r2SCAN+rVV10 predicts that the tetragonal ZnSiAs₂(100)/tetragonal AlGaAs₂(001) [zincblende (100)] heterojunction, coincidence cell 4 (remark: not checked against measurements) has a valence band discontinuity ΔEv (positive if higher in ZnSiAs₂) of 0.18 eV and a conduction band discontinuity ΔEc (positive if higher in ZnSiAs₂) of 0.14 eV.
r2SCAN+rVV10 gives cubic ScPtSb(100) on a tetragonal Sr₃Ti₂O₇(001) substrate a work of separation per unit area of 0.69 J/m^2, a minimum distance across the interface d_min of 2.05 Å and an interface dipole of 1.44 eV.
r2SCAN+rVV10 gives a Sb(0001) coating on N-terminated Ta₂N(0001) an interface separation energy of 0.45 J/m^2, a metal–substrate work of adhesion Wa (not exceeding 2σ_metal) of 0.45 J/m^2, an equilibrium wetting angle θeq of 60 ° and an equilibrium interface separation deq of 2.38 Å.
r2SCAN+rVV10 predicts that hexagonal Pr(0001) on a rocksaline MgMoN₂(0001) substrate has a minimum distance across the interface d_min of 2.38 Å and an interface dipole of 0.22 eV.
r2SCAN+rVV10 with HSE06 band edges gives AlB2-type YSi₂(101̄1)/trigonal SrMg₂As₂(0001) (remark: this method failed a lab check: a barrier's change between two metals on one substrate) an n-type barrier height of 1.22 eV and a p-type barrier height of 0.63 eV.
r2SCAN+rVV10 with HSE06 band edges gives the hexagonal BaAgP(101̄0)/stannite Cu₂CdSnTe₄(001) heterojunction a valence band discontinuity ΔEv (positive if higher in BaAgP) of 0.35 eV and a conduction band discontinuity ΔEc (positive if higher in BaAgP) of 0.57 eV.
r²SCAN predicts that an a-AlTaO₄/InGaSb₂ gate stack (remark: a learned potential made the glass; this method failed its lab check) has a gate dielectric density of 5.260 g/cc and an insulator's high-frequency relative permittivity ε∞ of 3.216.
r2SCAN+rVV10 gives Pmn21 Cu2MgSiS4(110) on Pnnm RuSb2(010) a work of separation per unit area of 0.44 J/m^2, a minimum distance across the interface d_min of 2.59 Å and an interface dipole of -0.41 eV.